At the PET-OMat-S+D3(BJ) (machine-learned potential) level, the (100) surface of Cs2SnBr4I2 (I4/mmm) (4.0 Å film) shows a surface energy of 0.2 J/m². At the MS-PBEl level, orthorhombic Ba2MgBi2(100) (Cmc2_1) (film 5.0 angstroms in thickness) (remark: doubtful: it includes the strain energy of another functional's geometry) shows a surface energy of 0.5 J/m². At the optPBE-vdW level, tetragonal Ru2Pt2NiAl5(110) (P4/mmm) (film 8.6 angstroms in thickness) (remark: doubtful: it includes the strain energy of another functional's geometry) shows a surface energy of 1.6 J/m². According to MACE-MPA-0 (machine-learned potential), tetragonal CdHgTe2(110) (I-42d) (film 13.8 angstroms in thickness) has a surface energy of 0.1 J/m². According to CHGNet 0.3.0 (machine-learned potential), tetragonal Pt4Cu(110) (I4/m) (film 8.6 angstroms in thickness) has a surface energy of 1.4 J/m². According to PET-OMat-S (machine-learned potential), monoclinic Sc3SiSe2(010) (C2/c) (film 11.4 angstroms in thickness) has a surface energy of 1.4 J/m². According to r²SCAN+D3(BJ)-ATM, the (100) surface of SnTaO3 (C2) (10.3 Å film) has a surface energy of 0.8 J/m². At the DFT-HSE06 level, cubic AuIn2(311) (Fm-3m) (film 5.9 angstroms in thickness) (remark: doubtful: it includes the strain energy of another functional's geometry) shows a surface energy of 0.8 J/m². At the WC level, the (010) surface of In2PSb (P21/m) (8.3 Å film) (remark: doubtful: it includes the strain energy of another functional's geometry) shows a surface energy of 0.5 J/m². According to DFT-HSE06, the (101) surface of Fe2CoB2 (P4/mbm) (5.0 Å film) (remark: doubtful: it includes the strain energy of another functional's geometry) has a surface energy of 3.0 J/m². According to HSE12s, orthorhombic HfPtPd2(001) (Cmcm) (film 9.2 angstroms in thickness) (remark: doubtful: it includes the strain energy of another functional's geometry) has a surface energy of 1.6 J/m². According to DFT-HSE06, monoclinic Cu2ZnSiS3Se(010) (Cm) (film 11.1 angstroms in thickness) has a surface energy of 0.5 J/m².